crystal; symmetry; system; theory; remark; result
initially bare hexagonal La2O3(0001), after replacing 1.7 O per nm² by 2 F each; -; reaction O(surface) + F2(g) → 2 F(surface) + 1/2 O2(g), 1.20 nm² cell; HSE06//r2SCAN+rVV10; not checked against measurements; cumulative average reaction energy up to this coverage, starting from zero -5.70 eV
thermal ALD of Rh on Rh(100) from Rh(EtCp)(chd), then H2; -; doses: 10 Pa for 2 s then 100 Pa for 10 s, with 5 s purges, chd: 1,3-cyclohexadiene; a mean-field microkinetic model on optB88-vdW//rev-vdW-DF2 (worse than guessing on published processes); "this model missed its lab check; the model has no sink for the precursor's carbon, so any that stays limits growth; self-limited growth, with solid C favoured"; "net Rh atom uptake per ALD cycle at 200 °C 0.24 atoms/nm²; net Rh atom uptake per ALD cycle at 300 °C 0.78 atoms/nm²; net Rh atom uptake per ALD cycle at 400 °C 0.75 atoms/nm²"
surface reaction CH3C(CH2)O* + O* ⟶ CH3C(CH)O* + OH* on the W(110) slab; -; -; harmonic transition-state theory on rev-vdW-DF2; this method missed its lab check on barriers; "log₁₀(k_1/s⁻¹), forward step, per site with θ = 1 for each adsorbed reactant, T = 200 °C -0.1; log₁₀(k_1/s⁻¹), forward step, per site with θ = 1 for each adsorbed reactant, T = 300 °C 2.2; log₁₀(k_1/s⁻¹), forward step, per site with θ = 1 for each adsorbed reactant, T = 400 °C 3.8; log10 k_b (s⁻¹ per site, unit coverages) at 300 °C 8.0"
zinc-blende GaP; F-43m, no. 216; O(P)-O(P), net charge +2 e; r2SCAN; "such values missed their lab check, which had only other elements; one k-point can split like atoms by about 0.3 eV"; "initial-state Ga 2p BE shift vs. pristine bulk (one atom, 1.2 Å from defect center) 1.56 eV; initial-state E_B(defective) − E_B(pristine) for Ga 2p, averaged over 4 atoms 2.7 Å from the defect center 1.02 eV; initial-state E_B(defective) − E_B(pristine) for P 2p, averaged over 2 atoms 3.1 Å from the defect center 0.41 eV; initial-state E_B(defective) − E_B(pristine) for P 2p, averaged over 2 atoms 3.4 Å from the defect center 0.63 eV; initial-state E_B(defective) − E_B(pristine) for P 2p, averaged over 3 atoms 4.2 Å from the defect center 0.48 eV; initial-state E_B(defective) − E_B(pristine) for Ga 2p, averaged over 2 atoms 4.6 Å from the defect center 1.21 eV"
amorphous SiO2 with 4.1 OH per nm²; -; "C atom (in C4H11O2Si; bonded to 3 H and O) of the adsorbed product of the step O-Si(nPr)(OMe)2* + H2O → O-Si(nPr)(OH)(OMe)* + MeOH (earlier: Si(nPr)(OMe)3 binds at O-H and loses OMe as MeOH), coverage 0.69 per nm²"; PBEsol ΔSCF on r2SCAN+rVV10 geometries; "not checked against measurements; one small patch, and a learned potential made the glass; the surface is metastable, as it has a lower form; the product may have lower forms"; core-level C 1s binding-energy shift (relative to C bonded to 3 H and O in gaseous Si(nPr)(OMe)3, a mean over 3 such atoms) -0.14 eV
shorted metal-ferroelectric-metal structure of Pca2_1 ZrO2(001) with W(110) as top and bottom electrodes; -; 8 cation planes thick, bcc W strained to fit the film, abrupt single-domain model, polarization counted from cubic fluorite, with 1/2 O added and 1/2 H added for each outermost cation at its top interface, polarized toward the top interface, at the interface that the polarization points toward; r2SCAN+rVV10; not checked against measurements; "Zr(film)–W(electrode) contacts per unit interface area 27.5 per nm²; minimum d(Zr–W) across the interface (film Zr, electrode W) 2.86 Å; mean contact distance between the film's zirconium and the electrode's tungsten atoms 3.40 Å"
trigonal Al3Pt2; P-3m1, no. 164; isolated [2-1-10] nanowire with a diameter of 0.58 nm, made, 7 atoms per unit cell, composition Al4Pt3; PBEsol on rescaled r2SCAN geometries; not checked against measurements; "energy ΔE above the bulk crystal at T = 0 K with Pt metal as the reservoir for atoms in excess of stoichiometry 1.277 eV/atom; surface energy per nominal area at 0 K (excess atoms referenced to Pt metal) 1.87 J m⁻²"
SiHMe3 adsorbed on hydroxylated wurtzite ZnO(0001), with 5.6 bridging OH per nm²; -; coverage 0.92 per nm², intact; ωB97M-V//r2SCAN+rVV10; "not checked against measurements; the slab has an unscreened polarization field; at best metastable, as a reacted form is lower in r2SCAN+rVV10"; adsorption energy E_ads (negative = exothermic) -0.58 eV
dangling bond of Si3≡Si• type near the Si(001)/HfSiO4 interface; -; 0.6 Å into the Si from interface 1, the upper (001) face of Si against HfSiO4, total charge +1, reaction: Si-H + H on an anion → bare Si + H2; HISS; "one path at one site in one model; the H2 is bound to the site; the reactants have a lower arrangement; the same calculation in HSE06 missed its lab check"; E_IS − [E(DB⁰) + E(H2, gas) + E(h⁺ at Si VBM)] -0.90 eV
monoclinic HfO2; P21/c, no. 14; In(Hf)-Sc(Hf), charge -1, spin 1/2, about C1 symmetry, nucleus: O with 2 Hf at 2.02 to 2.09 Å and 1 In at 2.10 Å, 2.67 Å from the atom with the most spin; DD-PBE0 on HSE06 geometries; a lower, rearranged state exists; "¹⁷O isotropic hyperfine coupling constant -6.38 MHz; ¹⁷O dipolar hyperfine coupling T (A∥ = a_iso + 2T) -5.26 MHz; e²qQ/h for ¹⁷O -2.30 MHz; Voronoi spin population of the atom 0.029 electrons"
hexagonal GaN; P63mc, no. 186; Ga vacancy at the perfect screw dislocation in the basal plane, Burgers vector 1/3⟨11-20⟩, line along ⟨11-20⟩, core structure: shuffle set, in the middle of a six-membered ring, one defect per 12.7 Å of line; dielectric-dependent r2SCAN hybrid on r2SCAN geometries; "the same calculation in r2SCAN missed its lab check in Si; the core shifts or is rebuilt, so it depends on the defects' spacing"; segregation energy from the bulk (charge state -1) to the dislocation core (charge state 0), Fermi level at mid-gap, sign chosen so that positive means attraction 3.49 eV
CH adsorbed on Si-terminated Mo3Si(110) precovered with 11.1 C per nm²; -; 1.35 nm² surface supercell; rev-vdW-DF2; "this method missed its lab check on clean surfaces; the surface itself rearranges; the layer rearranges into a lower form than its reference; an adsorbed state may be short-lived; may include a further rebuilding of the surface"; "formation energy (reference species: CH4(g), H2(g)) 1.08 eV; change in adsorbate binding energy from the clean surface (positive = weakened, negative = strengthened) -0.21 eV"
amorphous indium-gallium oxide (3:1 In:Ga); -; "Ga atom (bonded to 4 O; 3.72 Å from the defect) at an O vacancy holding one H (charge +1; as H on metal; the missing O was bonded to 3 In and 1 Ga; nearest metals In at 2.0 Å, In at 2.1 Å, Ga at 2.1 Å, In at 2.7 Å and Ga at 3.7 Å)"; r2SCAN; "not checked against measurements; a learned potential made the glass; without the cell's charged background, about 0.2 eV higher per unit of positive charge; with the core hole its sign may differ"; "Ga 1s BE shift (initial state only) vs. mean Ga BE of the defect-free film 0.26 eV; initial-state ΔBE(Ga 1s) vs. the same atom without the defect 0.14 eV"
amorphous In-Zn oxide (In:Zn = 5:1); -; "O atom (bonded to 3 In and 1 Zn; to 2 In and 1 Zn without the defect; 3.00 Å from the defect) at an O vacancy (charge +2; the missing O was bonded to 4 In; nearest metals In at 2.4 Å, In at 2.4 Å, In at 2.5 Å, In at 2.6 Å and Zn at 3.7 Å)"; HSE06 on r2SCAN geometries; "such values missed their lab check; a learned potential made the glass; the sign means little, as η is near 1"; nuclear quadrupole coupling constant C_Q of ¹⁷O 2.90 MHz
the aqueous cleavage of the Si-O bond of Si(OH)3-OC(O)CH3 (a cluster model of deposited SiO2) by HF2⁻; -; 3 further explicit waters, etchant at 1 mol/L, associative path; ωB97M-V/SMD//B3LYP-D4; this method missed its lab check; "activation free energy at 25 °C (largest rise from the reactants or any earlier minimum) 23.9 kJ/mol; log10(k_Eyring/s⁻¹) per bond at 25 °C with 1 mol/L etchant 8.6; log_10 of the per-bond second-order Eyring rate constant (M⁻¹ s⁻¹) at 25 °C in the dilute limit 8.6"
the reaction IrCl(CO)3* → IrCl(CO)2* + CO* on Ir(111) precovered with 5.8 CH3 per nm²; -; 1.03 nm² cell; harmonic transition-state theory on optB88-vdW//rev-vdW-DF2; "the same calculation in rev-vdW-DF2 missed its lab check on clean surfaces' barriers; an adsorbed state may be short-lived; the saddle has no imaginary mode on a rigid slab; the layer rearranges into a higher form than its reference, and a lower one may exist; may be too fast, as any rise to the separated fragments isn't counted"; "log₁₀ of the forward rate constant k_f (s⁻¹) at 200 °C 9.3; log₁₀ of the forward rate constant k_f (s⁻¹) at 300 °C 10.0; log₁₀ of the forward rate constant k_f (s⁻¹) at 400 °C 10.4"
amorphous In-Ga oxide (In:Ga = 1:1); -; "Ga atom (bonded to 4 O; 3.76 Å from the defect) at interstitial H (charge -1; as a hydroxyl; nearest metals Ga at 2.3 Å, In at 2.6 Å, In at 2.7 Å, Ga at 2.7 Å and Ga at 2.7 Å)"; HSE06 on r2SCAN geometries; "such values missed their lab check; a learned potential made the glass; metals trap two of the electrons, and in HSE06 such forms are almost never as stable as charge +1; includes a lasting rearrangement of the glass; the sign means little, as η is near 1"; nuclear quadrupole coupling constant C_Q of ⁷¹Ga 10.9 MHz
cubic AsGa; F-43m, no. 216; Mg replacing Ga at the As-core Frank partial of vacancy type, b = 1/3⟨111⟩, line direction ⟨110⟩, stacking fault on (111), lowest-energy core structure found, one defect per 16.0 Å of dislocation line; r2SCAN; "this method missed its lab check in Si; includes the potential of a charged line, which depends on the cell"; "defect–dislocation binding energy at E_F = E_V + 0.09 eV, positive for attraction 1.54 eV; defect–dislocation binding energy at E_F = E_V + 0.85 eV, positive for attraction 0.88 eV"
In-Ga-Zn oxide (amorphous, 1:4:1 metal atomic ratio); -; "H atom (neighbours Ga at 1.57 Å (which has 4 O); nearest O at 2.34 and 2.44 Å) at interstitial H (charge -1; as H on metal; nearest metals Ga at 1.6 Å, Zn at 2.4 Å, Ga at 2.8 Å, Zn at 2.9 Å and Ga at 3.0 Å)"; r2SCAN; "such values missed their lab check, which had only other elements; a learned potential made the glass; usually not the lowest form at this charge"; "C_Q (e²qQ/h) of ²H 0.069 MHz; quadrupole asymmetry parameter η 0.05"
initially bare Si0.5Ge0.5(100)-p(2×2) with buckled dimers after adsorption of 8.2 H per nm²; -; surface unit cell of 1.23 nm²; rev-vdW-DF2//r2SCAN+rVV10; "a rebuilt layer, which a real surface needn't reach; one random arrangement of the alloy; r2SCAN+rVV10 missed its lab check on level shifts"; vacuum level shift relative to the unmodified surface, referenced to the electrostatic potential deep in the slab -0.19 eV
Co(Me-amd)2 adsorbed on Co/Si-terminated CoSi(100) precovered with 5.1 CH3 per nm²; -; 1.56 nm² cell, Me-amd: N,N'-dimethylacetamidinate; rev-vdW-DF2; this method missed its lab check on clean surfaces; "E_ads (negative if bound) -3.06 eV; change in adsorbate binding energy from the clean surface (positive = weakened, negative = strengthened) 1.80 eV"
Si(100)-(2×1):H,NH2 (one of each per dimer, NH2 at the same end of every dimer in a row); -; "band of the wag of NH2 bonded to Hf and Si (mixed with the C-C stretch of CH3 bonded to C; N-C stretch of CH2 bonded to C and N; one mode per cell) at the reacting site after the step N-H* + Hf(NEtMe)4 → N-Hf(NEtMe)3* + HNEtMe, 1.2 nm² supercell"; rev-vdW-DF2; "not checked against measurements; the product may have lower forms"; infrared band strength per cell for out-of-plane polarisation 51 km/mol
monolayer of NbOI2-type NbOFCl (Cl and F on alternate bridges, with the metals paired across Cl); -; polar input structure, geometry optimized; r2SCAN+rVV10; "this method missed its lab check; another form is lower than the polar one"; polar displacement of the metal atoms along the metal–oxygen chains 0.104 Å
amorphous In-Zn oxide (In:Zn = 1:5); -; Zn atom (bonded to 4 O at 1.91 to 2.04 Å) (the lower in coupling of 2 such), defect-free, quenched sample 3; HSE06 on r2SCAN geometries; "such values missed their lab check; a learned potential made the glass"; QCC C_Q for Zn-67 22.0 MHz